Calculations on a F–S defect pair (F(i)–S(Ge)) in Ge (at the measured lattice, charge +1, atom: F with 1 Ge at 1.90 Å, part of the defect) with HSE06 ΔSCF on r2SCAN geometries (remark: such values missed their lab check, which had only other elements; one k-point can split like atoms by about 0.3 eV) yield a F 1s core-level shift with respect to the fluorine interstitial in the -1 charge state of 1.94 eV. With HISS, we obtain for P on Si's site next to P on Si's site in β-Si3N4 in P63/m (net spin 0 μB at charge +2 and 1 μB at charge +1) (remark: one charge is never the lowest (negative U); the pair isn't bound at some charges; other motions may carry the capture; the carrier moves to other atoms on the way, and a lower barrier may exist; such barriers missed their lab check, and real ones can be far lower) a Marcus activation energy for electron capture by the defect in charge state +2 of 0.07 eV.